compound, symmetry, theory, volume [Å³/atom]
MgTa₂Zr, P4mm, r2SCAN, 20
KDyTe₂, R3̄m, SevenNet-l3i5 (machine-learned potential), 36
CdGaAlSeS₂Te, P1, HSE06, 26
In₃BP₄, Amm2, PBEsol, 22